Simulation summary

TiMoRuCo3 [R3m]; PBEsol+DMFT; largest long-lived d-shell local moment in the paramagnetic state 0.319 μ_B; maximum short-time (τ = 0) d-shell moment 1.823 μ_B; mass enhancement factor 1.413
ordered In$_{0.25}$Al$_{0.75}$P$_{0.75}$Sb$_{0.25}$ [No. 25]; PBEsol0; theoretical E$_g$^dir 2.174 eV
CuRhSc$_2$ [No. 225]; HISS; compression modulus 121 GPa
C$_4$HfSiZr$_2$ [No. 156], P = 10 GPa; LDA; theoretical E$_g$^dir 0.839 eV
ordered Cs$_{0.5}$K$_{1.5}$S [No. 115]; HSE06; average volume per atom 37.2 Å3/atom
ordered CsHgBrI$_{1.5}$Cl$_{0.5}$ [No. 6], uniaxial [001] strain of +1.6%; LDA (remark: doubtful: the cell may not be fully relaxed); directionally averaged hole effective mass (harmonic mean) 1.720 m₀
BaGa2HfO6 [R-3]; PBEsol; average volume per atom 14.9 Å3/atom
Al$_2$B$_3$In$_2$N$_7$ [No. 44]; HSE06; theoretical E$_{gap}$ 2.86 eV